CdFeNi4O8 (F-43m)
functional: PBE+U
heat of formation: -1.19 eV/atom

GaAlPSb (R3m)
functional: PBE+D4
heat of formation: -0.22 eV/atom